DFT results

With DFT (PBEsol), we obtain for boron diffusing along a symmetric Σ3 (111)[1-10] tilt boundary in FCC copper (remark: the same calculation in r2SCAN missed its lab check) an interstitial B migration energy along [1-10] of 0.75 eV and an interstitial B migration energy along [11-2] of 0.75 eV.
With DFT (r2SCAN), we obtain for B diffusion along the (10-13)[1-210] symmetric tilt grain boundary in hcp Ru (remark: this method missed its lab check) an interstitial B migration energy along [1-210] of 2.27 eV and an interstitial B migration energy along [30-3-2] of 3.46 eV.